LAK gives La3CoAl3Si2 (space group P-62m) a computed VBM–CBM gap of 0.00 eV.
r2SCAN meta-GGA gives AlBNAs (space group R3m) (-1% biaxial strain in the (11-20) plane) a computed VBM–CBM gap of 0.51 eV.
DFT (PBEsol) gives ZrCuSn (space group P63mc) (+1.5% biaxial strain in the (0001) plane) a computed VBM–CBM gap of 0.00 eV.
r2SCAN+D3(BJ)-ATM predicts that tetragonal O<sub>5</sub>SSc<sub>2</sub>Sr<sub>3</sub> (space group P4/mmm) has a computed VBM–CBM gap of 4.09 eV.
PBE0 predicts that trigonal HfS<sub>2</sub>Se<sub>2</sub>Sn (space group P-3m1) (under biaxial strain of -1.5% in the (0001) plane) has a computed VBM–CBM gap of 1.30 eV.
DFT (PBEsol) predicts that rhombohedral N<sub>2</sub>V<sub>3</sub> (space group R-3c) (constrained to the Nb<sub>3</sub>N<sub>2</sub> lattice) has a computed VBM–CBM gap of 0.00 eV.
HSE06 hybrid DFT predicts that tetragonal Al<sub>2</sub>MoRh<sub>3</sub> (space group P4/mmm) has a computed VBM–CBM gap of 0.00 eV.
HISS gives tetragonal AgMgNaSiTe<sub>4</sub> (space group I-4) a computed VBM–CBM gap of 2.69 eV.
WC predicts that tetragonal Al<sub>3</sub>Co<sub>2</sub>Ni (space group P4/mmm) has a computed VBM–CBM gap of 0.00 eV.
SOGGA11 predicts that Ga4AlInN2As4 (space group P1) has a computed VBM–CBM gap of 0.00 eV.
PBEsol+DMFT predicts that cubic CoMnNiTl (space group F-43m) (constrained to the MnCoNiSn lattice) has a computed VBM–CBM gap of 0.00 eV.
DD-r2SCANH predicts that monoclinic indium vanadate (InVO<sub>4</sub>) (space group P2/c) (constrained to the InTaO<sub>4</sub> lattice) has a computed VBM–CBM gap of 3.10 eV.
BEEF-vdW gives tetragonal At<sub>4</sub>Cl<sub>3</sub>FSr<sub>4</sub> (space group I-42m) a computed VBM–CBM gap of 3.16 eV.
OFR2 predicts that orthorhombic Au<sub>3</sub>Pd (space group Pmm2) has a computed VBM–CBM gap of 0.00 eV.
r2SCAN+D3(BJ) gives tetragonal Cs<sub>2</sub>F<sub>4</sub>Nb (space group I4/mmm) (constrained to the Cs<sub>2</sub>VF<sub>4</sub> lattice) a computed VBM–CBM gap of 0.00 eV.
HSE06 hybrid DFT gives CsKHgO2 (space group I4mm) a computed VBM–CBM gap of 3.46 eV.